First-principles data

When a nanosheet of Li₂RuBr₆ [P-31m, No. 162] (1 monolayer) is calculated with HSE06+D3(BJ), the maximum local spin moment is 1.637 μB.
When Mn substituting for Cu (Mn(Cu)) (site 1 of 3) in CoCu₅Sn₆ [R-3, No. 148] (1 in every 20 substituted) is calculated with HISS (remark: doubtful), the electron spin polarization in an energy window around E_F is -5.42 % and the total spin moment m_s of the cell is 9.367 μB.
We ran vdW-DF-cx on the (100) surface of Ag2B2SSe3 [C2] (13.5 Å film) and found that its ionization potential is 5.55 eV.
We ran DFT (LDA) on a neutral missing K atom (v(K)) in K₂MgSnTe₄ [I-42m, No. 121] (supercell of 32 atoms) (remark: doubtful) and found that its total spin moment m_s of the cell is 0.001 μB and its maximum local spin moment is 0.000 μB.
When Y substituting for Sr (Y(Sr)) in Sr₂AuBiO₆ [C2/m, No. 12] (1 in every 10 substituted) is calculated with hybrid DFT (HSE06) (remark: doubtful: it includes the strain energy of another functional's geometry), the substitutional energy is -1.41 eV.
We ran TM on CaBiO2I [Cmcm] and found that its computed band gap is 2.93 eV.
When the (001) surface of MgRh4Ge6 [I-42m] (13.6 Å film) is calculated with DFT (r2SCAN), the density of states within about 0.2 eV of the Fermi energy is 0.323 states/eV per atom.
We ran hybrid DFT (HSE06) on Pb substituting for Si (Pb(Si)) (site 2 of 2) in ordered TiPtGe₀.₂₅Si₀.₇₅ [I-42m, No. 121] (1 in every 6 substituted) and found that its computed widest gap in the density of states around E_F is 1.606 eV and its computed HOMO-LUMO gap is 1.606 eV.
When Ir₅RhPt₂Al₈ [Fmmm, No. 69] is calculated with MS-PBEl (remark: doubtful: it includes the strain energy of another functional's geometry), the ΔH_mix relative to Rh₃PtAl₄ (Pmmm) and Ir₃PtAl₄ (Pmmm) is 0.331 meV/atom.
We ran r2SCAN+SOC on a neutral Ga antisite on the Au site (Ga(Au)) (site 4 of 4) in MgAu₈Ga₂ [P-1, No. 2] (pure-element reservoirs, 33-atom supercell) (remark: doubtful: it includes the strain energy of another functional's geometry) and found that its formation energy E_f is 0.17 eV.
We ran PBEsol+DMFT on Mo3VSe4Te4 [P1] and found that its highest long-lived on-site d-electron moment in the paramagnetic (PM) phase is 0.426 μB and its maximum instantaneous local moment of a d shell is 1.889 μB.
When Be2HgZnSeTe3 [Pmm2] is calculated with PET-MAD-S 1.6 (machine-learned potential), the G_VRH is 27.79 GPa, the Hill-averaged Young's modulus is 70.78 GPa, the highest phonon frequency at q = 0 for the cell used in the calculation is 469.0 cm^-1, the ΔH_mix relative to Hg₃ZnSeTe₃ (Pmm2) and Be₃ZnSeTe₃ (Pmm2) is 15.70 meV/atom, the ν (Hill average) is 0.274 and the longitudinal wave velocity of the polycrystalline aggregate is 3.839 km s⁻¹.